CrMn2Ni (P4/mmm), (110) surface, 8.2 Å film by optB88-vdW (remark: doubtful) → density of states N(E) averaged over approximately E$_{F}$ ± 0.2 eV 0.724 states/eV per atom, spin polarisation near the Fermi level -33.08 %, largest on-site spin moment 3.065 μ_B
W-Co-Pt compound WCo$_{2}$Pt (I-4m2), (100) face, 9.1 Å thick film by DFT-PBEsol → density of states N(E) averaged over approximately E$_{F}$ ± 0.2 eV 1.167 states/eV per atom, spin polarisation near the Fermi level -36.88 %, largest on-site spin moment 1.290 μ_B